First-principles data

r²SCAN gives YNi4Pt [F-43m] an average QTAIM charge of Y of 1.70 e, an average QTAIM charge of Ni of -0.19 e and an average QTAIM charge of Pt of -0.93 e. r²SCAN predicts that La3Pd7Ge2 [I4/mmm] has an average QTAIM charge of La of 1.55 e, an average QTAIM charge of Pd of -0.65 e and an average QTAIM charge of Ge of -0.06 e. r²SCAN gives HfRhPtAu [I-4m2] an average QTAIM charge of Hf of 1.90 e, an average QTAIM charge of Rh of -0.47 e, an average QTAIM charge of Pt of -0.87 e and an average QTAIM charge of Au of -0.56 e. r²SCAN predicts that NdOsO4 [Pna21] has an average QTAIM charge of Nd of 2.27 e, an average QTAIM charge of Os of 2.37 e and an average QTAIM charge of O of -1.16 e. r2SCAN+U+rVV10 gives Cu5IrCl12 [C2/m] an average QTAIM charge of Cu of 0.94 e, an average QTAIM charge of Ir of 1.07 e and an average QTAIM charge of Cl of -0.48 e. r2SCAN+rVV10 predicts that C7H3N4I [P21] has an average QTAIM charge of C of 0.32 e, an average QTAIM charge of H of 0.12 e, an average QTAIM charge of N of -0.72 e and an average QTAIM charge of I of 0.31 e. r²SCAN predicts that Ti9O2N4 [P-3c1] has an average QTAIM charge of Ti of 1.18 e, an average QTAIM charge of O of -1.48 e and an average QTAIM charge of N of -1.92 e. r2SCAN+rVV10 predicts that ordered Mg0.75Cd0.25Te [P-43m] has an average QTAIM charge of Mg of 1.60 e, an average QTAIM charge of Cd of 0.62 e and an average QTAIM charge of Te of -1.36 e. r²SCAN predicts that Rb2SeO3 [P321] has an average QTAIM charge of Rb of 0.87 e, an average QTAIM charge of Se of 1.93 e and an average QTAIM charge of O of -1.22 e. r²SCAN gives Er2Ni12As7 [P-6] an average QTAIM charge of Er of 1.65 e, an average QTAIM charge of Ni of 0.04 e and an average QTAIM charge of As of -0.53 e. r²SCAN predicts that europium chlorapatite (Eu5(PO4)3Cl) has an average QTAIM charge of Eu of 1.65 e, an average QTAIM charge of P of 3.86 e, an average QTAIM charge of O of -1.58 e and an average QTAIM charge of Cl of -0.82 e. r²SCAN predicts that CaY2O4 [Cmcm] has an average QTAIM charge of Ca of 1.58 e, an average QTAIM charge of Y of 2.17 e and an average QTAIM charge of O of -1.48 e.